First-principles data

With rev-vdW-DF2, we obtain for an ordered monolayer of the thiol C2H6S (R-SH → RS* + H*, R = ethyl, H* on a surface anion) on clean ($\bar{1}$11) surface of monoclinic ZrO$_{2}$ (packing density 2.25 molecules/nm², 1 per supercell) (remark: this kind of calculation missed its lab check; such changes were mostly too negative) a vacuum level shift ΔE$_{vac}$ on coating, excluding band bending of -0.77 eV.